crystal	symmetry	case	method	remark	binding energy to the dislocation (positive if they attract, Fermi level 0.44 eV above the valence band) [eV]	binding energy to the dislocation (positive if they attract, Fermi level 1.85 eV above the valence band) [eV]
SiC (carborundum)	P6_3mc	Mo substituting for Si at the C-core basal-plane 30° Shockley partial, 4H polytype, Burgers vector 1/3⟨1-100⟩, line along ⟨11-20⟩, glide plane (0001), core structure: glide set, with its core atoms paired along the line, one defect per 12.3 Å of line	DFT (r2SCAN)	this method missed its lab check in Si	1.16	1.57